Computed values

MgSc2Ru (P4/mmm, No. 123); PBEsol; D(E) averaged from about 0.2 eV below to about 0.2 eV above E_F 0.524 states/eV per atom; average Fermi velocity 3.388 10⁵ m/s; G_VRH 38.39 GPa; VRH-averaged elastic modulus E 97.70 GPa; second-order elastic constant C11 182.8 GPa; second-order elastic constant C12 35.82 GPa
MnIr2Sn4 (R-3m); HSE06 (remark: not the ground state; doubtful: it relaxed to a cell whose proportions differ from the given one's by over 8%); D(E) averaged from about 0.2 eV below to about 0.2 eV above E_F 0.214 states/eV per atom; electron spin polarization in an energy window around E_F -26.89 %; largest single-site spin moment (m_max) 4.359 μB
CoV2Si2 (P4/mbm, No. 127); r2SCAN; D(E) averaged from about 0.2 eV below to about 0.2 eV above E_F 0.505 states/eV per atom; electron spin polarization in an energy window around E_F 36.21 %; largest single-site spin moment (m_max) 0.828 μB
SrIn (Pm-3m, No. 221); LDA; D(E) averaged from about 0.2 eV below to about 0.2 eV above E_F 0.603 states/eV per atom; average Fermi velocity 7.246 10⁵ m/s
V4Al (Fmmm, No. 69); vdW-DF2; D(E) averaged from about 0.2 eV below to about 0.2 eV above E_F 1.411 states/eV per atom
NiCo2 (Fd-3m, No. 227), on the lattice of RhCo2; PBEsol; D(E) averaged from about 0.2 eV below to about 0.2 eV above E_F 1.528 states/eV per atom; electron spin polarization in an energy window around E_F -79.63 %; G_VRH 66.06 GPa; VRH-averaged elastic modulus E 173.4 GPa; second-order elastic constant C11 224.7 GPa; second-order elastic constant C12 119.2 GPa
alpha-diplatinum silicide; PBEsol; D(E) averaged from about 0.2 eV below to about 0.2 eV above E_F 0.249 states/eV per atom; average Fermi velocity 10.54 10⁵ m/s
TaOsAgO6 (P312, No. 149), +2% biaxial strain in the (0001) plane, other dimensions held; LDA; D(E) averaged from about 0.2 eV below to about 0.2 eV above E_F 0.623 states/eV per atom; electron spin polarization in an energy window around E_F 4.94 %; largest single-site spin moment (m_max) 0.387 μB
AuAg8 (I4/mmm, No. 139), +1.5% biaxial strain in the (001) plane, other dimensions held; r2SCAN; D(E) averaged from about 0.2 eV below to about 0.2 eV above E_F 0.264 states/eV per atom; E_strained − E_unstrained 5.092 meV atom⁻¹; direction-averaged in-plane stress σ_ip (positive for tension) 3.085 GPa
SmMn2Sn2 (I4/mmm, No. 139); r2SCAN; D(E) averaged from about 0.2 eV below to about 0.2 eV above E_F 1.102 states/eV per atom; electron spin polarization in an energy window around E_F 68.61 %; largest single-site spin moment (m_max) 5.429 μB
GdYP2 (R-3m, No. 166), +2.4% biaxial strain in the (0001) plane; r2SCAN; D(E) averaged from about 0.2 eV below to about 0.2 eV above E_F 0.075 states/eV per atom; electron spin polarization in an energy window around E_F 32.75 %; largest single-site spin moment (m_max) 6.790 μB
Ta2Al (I4/mmm, No. 139); OFR2; D(E) averaged from about 0.2 eV below to about 0.2 eV above E_F 0.944 states/eV per atom; average Fermi velocity 3.033 10⁵ m/s